Computed values

compound  space group  method  result
KMnBiCl6  P312  PBEsol+DMFT  calculated VBM–CBM gap 3.93 eV
K2InAsI6  R3, no. 146  DFT (r2SCAN)  mh* (harmonic average over directions) 0.064 mₑ